Computed values

[GGA-PBEsol] B2 ScAl (Pm-3m), +4.5% biaxial strain in the (111) plane, other dimensions held (remark: without LO-TO splitting): top optical phonon = 282 cm-1
[PET-OMat-S (machine-learned potential)] DyFe2Si2 (I4/mmm): volume = 14.9 Å³/atom